| Compound | Symmetry | Case | Theory | Remark | Result |
|---|---|---|---|---|---|
| cubic strontium fluoride | - | V_Sr^{0} center, 24-atom cell, F-rich | RPBE | doubtful: it includes the strain energy of another functional's geometry | formation energy 1.84 eV |
| HfTiN2 | P-3m1 | (10-10) facet, 5.3 Å film | RPBE | - | computed band gap 0.00 eV |
| Nb3MoS8 | R3m | 2D slab, 2 layers | PBEsol | - | density of states within about 0.2 eV of the Fermi level 0.649 states/eV per atom |
| Hf2Se3S | - | sheet | optB88-vdW | doubtful: it includes the strain energy of another functional's geometry | energy of mixing from HfS2 and HfSe2 as such sheets 0.765 meV/atom |
| Hg3Zn3STe5 | P3m1 | - | PBEsol | - | bulk modulus 48 GPa |
| CaMgF4 | Cmmm | Sb substituting for Mg, 1 in 4 | PBE+D3(BJ) | doubtful: it includes the strain energy of another functional's geometry | substitution energy 5.95 eV |
| Fe3Sn | Fm-3m | (110) facet, 6.3 Å film | SevenNet-0 (machine-learned potential) | - | surface energy 1.34 J/m2 |
| PtPdSi2 | Pmc2_1 | (010) facet, 12.0 Å film | MACE-MPA-0 (machine-learned potential) | - | surface energy 1.75 J/m2 |